Calculated properties

At the r2SCAN level, Cd6Ti6TeO20 (P1, no. 1) shows a volume of 12.1 Å³/atom. At the r2SCAN level, tantalum monohydride (Cccm, no. 66) shows a volume of 10.2 Å³/atom. According to r2SCAN, TlLa2IO8 (C2/m, no. 12) has a volume of 15.2 Å³/atom. At the r2SCAN level, Ga3AsP2 (P3m1, no. 156) shows a volume of 21.1 Å³/atom. At the HSE06 level, Ga4SbAs2P (I-42m, no. 121) shows a volume of 23.6 Å³/atom. According to r2SCAN+rVV10, Cs2BeSiS4 (C2, no. 5) has a volume of 27.9 Å³/atom. At the r2SCAN+rVV10 level, Cs2HgS2 (C2/m) shows a volume of 41.6 Å³/atom. According to r2SCAN, antiperovskite Ni3CdC has a volume of 11.2 Å³/atom. According to r2SCAN, SrZn2Al2 (I4/mmm, no. 139) has a volume of 20.3 Å³/atom. According to r2SCAN, KGaSnO4 (Pna21, no. 33) has a volume of 16.7 Å³/atom. At the r2SCAN+rVV10 level, PbCuSeF (P4/nmm) shows a volume of 18.1 Å³/atom. According to r2SCAN+rVV10, LaBiNb2O8 (C2, no. 5) has a volume of 13.2 Å³/atom.